DFT results

Formula  Symmetry  Theory  Cell volume per atom [Å³ per atom]
AlNiMoNb  F4̄3m  DFT-PBEsol  14.4